Calculated properties

* 4H-SiC, Al_{Si}–F_{i} pair, 4H polytype, charge -1, spin 1/2, on the hexagonal site of Si, about C1 symmetry, nucleus: C with 4 Si at 1.87 to 1.89 Å, 2.81 Å from the atom with the most spin: DD-PBE0 on HSE06 geometries (remark: this charge is never the stable one) ¹³C isotropic hyperfine parameter a_iso 22.6 MHz, dipolar ¹³C hyperfine coupling constant T (A∥ = a_iso + 2T) 6.31 MHz, local spin population from Voronoi analysis 0.059 electrons
* an Al vacancy near the interface of SiO2 on the polar faces of Al0.25Ga0.75N, 5.8 Å into the Al0.25Ga0.75N from interface 1, the metal face, (0001), of Al0.25Ga0.75N against SiO2, at a site bonded to 4 N: TASK (remark: one site in one model; not converged with the cell's size; an unsure charge correction; the same calculation in HSE06 missed its lab check) U_eff = E(q+1) + E(q−1) − 2E(q) at q = -2 0.66 eV
* initially bare WO3(001) (monoclinic phase) + 3.7 HBr/nm² adsorbed, periodic surface cell, 1.08 nm² in area: r²SCAN+rVV10 number of broken back bonds per cell 0
* rutile (TiO2), Mo_{Ti} defect, charge +1, spin 1/2, about Cs symmetry, nucleus: O with 1 Mo at 1.79 Å and 2 Ti at 2.15 Å, 1.79 Å from the atom with the most spin: DD-PBE0 on HSE06 geometries (remark: its structure isn't quite that of the measured centre) a_iso(¹⁷O) 3.94 MHz, ¹⁷O dipolar hyperfine coupling T (A∥ = a_iso + 2T) 2.18 MHz, CQ(¹⁷O) 0.38 MHz, local spin population from Voronoi analysis -0.021 electrons
* InAl3As4 (P-43m), Bi on In's site, an ordered alloy: hybrid DFT (HSE06) zero-phonon line (ZPL) for electron capture at q = +1 1.12 eV, relaxation energy E_rel (electron capture, initial charge +1) 0.13 eV, average phonon energy for electron capture in charge state +1 34 meV, Huang–Rhys factor (lower bound) for electron capture in the +1 charge state 4.0, configuration-coordinate crossing-point barrier for electron capture by the +1 charge state 1.83 eV, peak emission energy Eem for electron capture at charge +1 (if radiative) 0.99 eV
* shorted capacitor of polar (Pca21) Hf0.5Zr0.5O2 (001) on Ti-ended TiN(111) and under Ta-ended TaN(111), 8 cation planes thick, ordered alloy, rock-salt TiN and rock-salt TaN strained to fit the film, abrupt single-domain model, polarization counted from cubic fluorite, at the bottom electrode: PBEsol with a finer k-mesh on r²SCAN+rVV10 geometries (remark: the same calculation in r2SCAN+rVV10 missed its lab check; an electrode reconstructed; includes any change in the interface's bonding) ferroelectric modulation of the electron barrier height (polarisation away from minus towards the electrode) 0.56 eV
* interstitial H near the interface of SiO2 on relaxed Si0.25Ge0.75(001), site in a-SiO2 at 1.2 Å from interface no. 2, bound to 1 Ge in the +1 state and to 1 Si in the -1 state: hybrid DFT (HSE06) (remark: one site in one model; a metastable level; its rebonding leaves an atom further out short of a bond; its depth differs with its charge; this method missed its lab check) 0/-1 trap level above the Si0.25Ge0.75 valence band edge 0.09 eV, (0/-1) charge transition level below the CBM of Si0.25Ge0.75 0.74 eV, 0/-1 CTL referenced to the VBM of amorphous SiO2 4.47 eV, thermodynamic transition level (0/-1), energy below the conduction band minimum of amorphous SiO2 3.00 eV
* gaseous GaMe(vinyl), name: methyl(vinyl)gallium: binary-encounter-Bethe (BEB) theory on G0W0 levels//ωB97X-D3(BJ) (remark: not checked against measurements) E(σ_max) for electron-impact ionization 70 eV
* hydroxylated m-HfO2(-111) (2.3 terminal OH and 2.3 μ-OH per nm²), band of the bend of OH bonded to two Hf (the highest in wavenumber of 4 such; 2 modes per cell) at the reacting site after the step (O)2HfCl2* + H2O → (O)2HfCl(OH)* + HCl (earlier: HfCl4 binds at O-H and loses Cl as HCl, then the grafted group loses Cl as HCl to another O-H), computational cell 1.3 nm² in area: rev-vdW-DF2 (remark: not checked against measurements; the product may have lower forms) per-cell infrared absorption intensity for light polarized normal to the surface 1.3 km/mol
* HCOO on Rh(100): r²SCAN+rVV10//rev-vdW-DF2 (remark: the same calculation in rev-vdW-DF2 missed its lab check) formation energy taking H2O(g), CH4(g) and H2(g) as reference states 1.09 eV
* B absorbed interstitially just beneath the Ti5Si3(0001) surface with Si/Ti termination, 2.1 B/nm², most stable site at a depth of 2.15–4.3 Å: rev-vdW-DF2 maximum atomic displacement d_max in the host 0.07 Å, lattice distortion energy of the host 0.06 eV
* H-covered Ge(111) with one adatom bound to each topmost Ge, etch step (*Ge)SiH(OH)2 + HF(g) → *GeH + SiHF(OH)2(g) (HF breaking the last Si-Ge back bond), simulation box with 1.25 nm² in-plane area: HSE06-D3(BJ)//r²SCAN+rVV10 with a CCSD(T) cluster correction (remark: r2SCAN+rVV10 missed its lab check on barriers) activation barrier relative to the adsorbed reactants 1.75 eV, barrier height relative to the separated reactants 1.35 eV, activation energy of the reverse reaction starting from the adsorbed products 2.75 eV